Formula & Space group & Case & Method & Remark & Result \\
\hline
Nb4N3 & I4/mmm & Re migration by the vacancy mechanism, on Nb's site, paired with a vacancy of Nb & optB86b-vdW on r2SCAN geometries & not checked against measurements; activation energies built on it missed their lab check & barrier to migration parallel to the (001) plane 3.58 eV; upper limit on the migration energy for diffusion in all three dimensions 4.73 eV; highest saddle-point energy for solute jumps, relative to the most stable solute–vacancy pair 3.58 eV \\
Ni3Si (trinickel silicide) & Pm-3m, cubic & solute Li atoms, rich limits from the elemental reference phases or the onset of spontaneous vacancy formation, neglecting secondary compound phases & PBEsol on r2SCAN geometries & not checked against measurements & equilibrium interstitial diffusion activation energy Q in the Ni-rich limit, measured from its lowest-energy site 3.75 eV; equilibrium interstitial diffusion activation energy Q in the Si-rich limit, measured from its lowest-energy site 4.27 eV \\
Sn occupying an interfacial Si site in the coincidence-matched Si-terminated CoSi2(111)/β-Si3N4(0001) heterostructure & - & one impurity atom per 0.49 nm², near-coincidence match of 4:1 surface cells, in-plane rotation 0°, misfit accommodated by straining Si3N4 -1.2% and -1.2% & DFT (PBEsol) & the same calculation in r2SCAN missed its lab check; an idealized interface, with no sites tried inside the Si3N4; depends on the coverage, as the cell is narrow; the fracture surfaces are metastable & Rice-Wang embrittlement energy per solute atom, signed negative for embrittlers and positive for cohesion enhancers, solute ending up on the CoSi2 fracture surface -1.68 eV \\
otherwise adsorbate-free GaP(110) & - & reaction H2(g) + Cl* → H* + HCl(g) (exchange with a surface group; the molecule's H atom bonds to the surface group's Cl atom, and the rest of the molecule stays on the surface) at a surface Ga atom, with H bound to one P next to the site, in a cell of 1.25 nm² & HSE06-D3(BJ)//r2SCAN+rVV10 & not checked against measurements; the saddle covers only part of the step & ΔE‡ from the start of the reaction path 0.88 eV; transition-state energy relative to the separated reactants 0.72 eV; reverse barrier (from the adsorbed state) 0.90 eV; effective barrier with desorption included (largest climb from any state to a later one along the reaction path) 1.25 eV \\